Calculated properties

Re (space group #194), self-supporting film (orientation (0001), thickness 1.12 nm), 5 atomic layers thick, [11-20] transport direction, T = 300 K by RPBE on rescaled r2SCAN geometries (remark: not checked against measurements) => width-normalised ballistic conductance for a chemical potential shift of -0.2 eV 17.1 G₀/nm, width-normalised ballistic conductance for a chemical potential shift of -0.1 eV 17.7 G₀/nm, width-normalised ballistic conductance for a chemical potential shift of +0.1 eV 18.4 G₀/nm, width-normalised ballistic conductance for a chemical potential shift of +0.2 eV 18.6 G₀/nm
Ni2Al3 (space group P-3m1), free-standing 1.4 nm thick (11-20) film, 7 atomic layers, 300 K, current along [1-100] by RPBE on rescaled r2SCAN geometries (remark: not checked against measurements) => width-normalised ballistic conductance for a chemical potential shift of -0.2 eV 10.5 G₀/nm, width-normalised ballistic conductance for a chemical potential shift of -0.1 eV 10.2 G₀/nm, width-normalised ballistic conductance for a chemical potential shift of +0.1 eV 10.0 G₀/nm, width-normalised ballistic conductance for a chemical potential shift of +0.2 eV 10.3 G₀/nm